| crystal | symmetry | system | theory | remark | A_iso(¹⁹⁵Pt) [MHz] |
|---|---|---|---|---|---|
| β-Si3N4 | P63/m | interstitial Pt, charge +1, spin 1/2, about Ci symmetry, nucleus: Pt with 6 N at 2.40 to 2.67 Å, part of the defect and with the most spin | r2SCAN on HSE06 geometries | transition-metal guests' couplings missed their lab check; much of the isotropic part may be the PAW potential's error; the orbital term is left out, and may be large; in a test radical the isotropic part was over 25% off the all-electron value | -2481 |